At the rev-vdW-DF2 level, the reaction SiClN(CH3)2* → N(CH3)2* + SiCl* on Ni/Si-terminated NiSi(010) (axes b < a < c) (remark: not checked against measurements) shows a reaction energy E$_{rxn}$, non-interacting separate adsorbates of 0.15 eV.
According to r²SCAN ΔSCF on HSE06 geometries, an O atom (bonded to 2 Al at 1.84 to 2.14 Å, 1 Hf at 2.22 Å and 1 Zr at 2.32 Å; 2.2 Å from the defect's centre; 0.1 Å into the amorphous Al2O3 from the interface) at an O vacancy (charge +2; at the interface) in a stack of o-Hf$_{0.5}$Zr$_{0.5}$O$_2$(100)/a-Al$_2$O$_3$ heterostructure (remark: atoms' shifts narrowly missed their lab check; one small model of the interface; the alloy is an ordered stand-in) has an O 1s core-level shift (CLS) referenced to the same atom in the defect-free cell of 0.67 eV.
According to r²SCAN+rVV10, the band of the skeletal bend at C bonded to three C and Hf (3 modes per cell) at the reacting site after the step O-H* + Hf(MeCp)2Me(OMe) → O-Hf(MeCp)2(OMe)* + CH4 on α-cristobalite SiO2(101) with 4.9 single silanols per nm² (1.6 nm² cell) (remark: such values missed their lab check in r2SCAN+rVV10; the product may have lower forms) has a harmonic wavenumber of the lowest mode in the band of 630 1/cm and a harmonic vibrational frequency of the band's highest mode of 644 1/cm.
According to r²SCAN+rVV10, the reaction O-Sn(iPr)(NMe2)2* + H2O → O-Sn(iPr)(NMe2)(OH)* + HNMe2 (co-reactant's ligand exchange; following O-H* + Sn(iPr)(NMe2)3 → O-Sn(iPr)(NMe2)2* + HNMe2; the grafted Sn is bonded to one O and two OH of the surface) on hydroxylated β-Ga2O3(010), with 5.8 terminal OH and 5.8 bridging OH per nm² (1.37 nm² cell) (remark: the reference surface relaxed to a lower form) has a lower bound on the imaginary mode frequency at the first-order saddle point of 446 1/cm.
At the r²SCAN level, an Ir-on-Ga substitution (Ir$_{\mathrm{Ga}}$) in gallium arsenide (ground-state configuration in each charge state) shows a lowest diagonal component of the elastic dipole tensor in its principal axes, for charge state +1 and a Fermi level at the valence band edge (positive if it swells the crystal) of -2.8 eV, an intermediate principal double-force moment of the defect (elastic dipole, positive = expansive), charge +1, Fermi level at the top of the valence band of -2.4 eV and a largest principal value of the elastic dipole tensor in charge state +1 with the Fermi level at the VBM (positive for lattice expansion) of 3.4 eV.
According to r²SCAN, an O atom (bonded to 1 Ga and 3 Zn at 1.82 to 2.11 Å) in non-crystalline Ga-Zn oxide of metal composition Ga:Zn = 1:2 (defect-free, melt-quenched sample 3) (remark: such values missed their lab check; a learned potential made the glass) has a ¹⁷O QCC (C_Q) of -2.13 MHz and a quadrupole asymmetry parameter η of 0.47.
At the HSE06 ΔSCF on r²SCAN+rVV10 geometries level, a Si atom (in F3Si; bonded to 3 F, and to N of the surface) of reacted SiF4 (split into F3Si (on N and Si) and F (on Si)) on pristine β-Si$_3$N$_4$(0001) (adsorbate coverage of 0.67 per nm²) (remark: its lab check passed, but had no case like this; the surface is metastable, as it has a lower form; other products may be lower) shows a binding energy E$_b$ of the silicon 2p3/2 level with respect to the vacuum level of the surface without adsorbates (calibrated to one measured line) of 110.45 eV and a Si 2p3/2 CLS relative to the substrate component of 3.64 eV.
According to HSE06 on r²SCAN geometries, an O atom (bonded to 1 In and 2 Zn; 3.95 Å from the defect) at an O vacancy holding two H (charge 0; as one H on metal and a hydroxyl; the missing O was bonded to 2 In and 1 Ga; nearest metals Ga at 1.9 Å, In at 2.3 Å, In at 2.5 Å, Zn at 3.2 Å and Zn at 3.8 Å) in amorphous In-Ga-Zn oxide (In:Ga:Zn = 5:1:6) (remark: such values missed their lab check; a learned potential made the glass; it may ionize in a larger cell; the sign means little, as η is near 1) has a ¹⁷O QCC (C_Q) of -4.12 MHz.
At the PBE0-D3(BJ)//ωB97X-D3(BJ) level, the reactant complex of the gas-phase abstraction Ir(EtCp)(CO)2 + OH → Ir(cyclo[C(CHCH3)CHCHCHCH])(CO)2 + H2O (doublet state) (remark: not checked against measurements) shows an enthalpy relative to the separated reactants at 298 K of -60.7 kJ mol⁻¹.
According to r²SCAN, the complex formed by H in an interstitial position and a S-on-As substitution (H$_{\mathrm{i}}$–S$_{\mathrm{As}}$) in CuAu-I ordered As$_2$GaIn (layer-by-layer In/Ga ordering on (001) in place of the nearly random real alloy, charge q = 0, Cs-symmetric) has a H–Ga bond length at the defect (64-site supercell, single k-point) of 1.610 Å, a S–Ga bond length at the defect (64-site supercell, single k-point) of 2.373 Å and a net integrated spin magnetization of 0 Bohr magnetons.
According to HSE06 (partly with r²SCAN force constants) + T-matrix and Boltzmann transport, a Mg-on-Si substitution (Mg$_{\mathrm{Si}}$) in zinc-blende GeSi (BTE-RTA, 300 K, ordered host, q = 0, spin moment 2 μ$_B$ per defect, n$_{def}$ = 1 × 10²⁰ cm⁻³) (remark: the same calculation in r2SCAN missed its lab check; leaves out scattering by the defect's spin or reorientation; the change in the bonds probably reaches beyond the atoms calculated; rough, as its electronic state depends on the k-points; the real, disordered material conducts heat much less well) has a phonon frequency at 50% cumulative lattice thermal conductivity of 1.3 THz and a phonon MFP Λ at κ$_{cum}$/κ$_L$ = 50% of 870 nm.
According to r²SCAN, an H atom (neighbours Zn at 1.67 Å (which has 3 O), Ga at 1.81 Å (4 O); nearest O at 2.37 and 2.53 Å) at interstitial H (charge -1; as H on metal; nearest metals Zn at 1.7 Å, Ga at 1.8 Å, In at 2.6 Å, Ga at 3.0 Å and Zn at 3.0 Å) in amorphous In-Ga-Zn oxide (In:Ga:Zn = 2:1:3) (remark: such values missed their lab check, which had only other elements; a learned potential made the glass; usually not the lowest form at this charge) has a NQCC C_Q for ²H of 0.070 MHz and a quadrupole asymmetry parameter η of 0.05.